We ran r2SCAN on MnFeB (102̄) in C2/m and found that its work function is 4.71 eV.

We ran r2SCAN on NaCdBi (112) in Pnma and found that its work function is 3.84 eV.

When ThNi₂ (101̄1) in P6/mmm (treated as non-magnetic) is calculated with r2SCAN, the work function is 3.30 eV.

We ran r2SCAN on Co₂Rh (116) in I4/mmm and found that its work function is 4.61 eV.

We ran LDA on rock salt ThN (210) in Fm3̄m and found that its work function is 2.67 eV. In experiments on ThN (Fm-3m), the work function is 3.1 eV.

We ran PBEsol on AcVGe₃ (0001) in P6₃/mmc and found that its work function is 3.54 eV.

When TmFePd₆ (111) in P4/mmm is calculated with r2SCAN, the work function is 4.33 eV.

When TaPtCu (001) in Pnma is calculated with r2SCAN, the work function is 3.93 eV.

When WP (110) in I4₁md is calculated with r2SCAN, the work function is 4.68 eV.

When the (111) surface of Fe4CoB3 in Cmcm is calculated with r2SCAN, the work function is 5.03 eV.

When ScSnO₂ (011̄2) in R3̄m is calculated with r2SCAN, the work function is 3.83 eV.

We ran r2SCAN on the (203) surface of Mn2ZnAl3 in Pmma and found that its work function is 4.39 eV.

We ran PBEsol on Nb₂V₁₀Au₃Hg (211) in Pmmm and found that its work function is 4.17 eV.

When Ti₆VO₁₂ (111) in P1 is calculated with r2SCAN, the work function is 4.06 eV.

We ran r2SCAN on CrAs (101̄0) in P6₃/mmc and found that its work function is 5.30 eV.

We ran r2SCAN on CdFeO₃ (001) in Pnma and found that its work function is 5.96 eV.

When the (130) surface of Sr2Cu2O5 in Pbam is calculated with r2SCAN, the work function is 4.38 eV.

When the (101) surface of Nb2Fe in I4/mmm is calculated with r2SCAN, the work function is 3.34 eV.

When Sc₂BiTe (100) in Pbcm is calculated with r2SCAN, the work function is 3.44 eV.

When the (110) surface of V8WGe in I41/a is calculated with r2SCAN, the work function is 3.85 eV.

We ran PBEsol on Hf₂Ti₅ (101̄7) in R3̄m and found that its work function is 3.33 eV.

When the (210) surface of Cr3ZnN in P-4m2 is calculated with r2SCAN, the work function is 3.99 eV.

We ran PBEsol on the (112) surface of Ca2NiCoN2 in P42/mnm and found that its work function is 3.35 eV.

When V₅Pd₂Au₄ (110) in I4/mmm is calculated with r2SCAN, the work function is 4.47 eV.

We ran r2SCAN+D4 on the (031) surface of Sb in Imma and found that its work function is 4.45 eV. As measured, Sb (R-3m) has a work function of 4.56 eV (mean of literature values, surface cleanliness less certain).

We ran r2SCAN on TaNiB (202̄1) in P6̄2m (treated as non-magnetic) and found that its work function is 4.42 eV.

We ran PBEsol on Fe₆Al₂C (110) in Fm3̄m and found that its work function is 4.33 eV.

We ran PBEsol on Ca₃CuNi₂N₃ (201) in Cccm and found that its work function is 3.22 eV.

When Zr₃O (112̄2) in P6₃/mcm is calculated with r2SCAN, the work function is 3.24 eV.

When the (11-22) surface of Cr2VTe3 in P63/mcm is calculated with r2SCAN+rVV10, the work function is 4.24 eV.

We ran r2SCAN on the (12-1) surface of Ni13Pt2 in P-1 and found that its work function is 4.89 eV.

When CrTi₂N₃ (001) in Immm is calculated with PBEsol, the work function is 3.46 eV.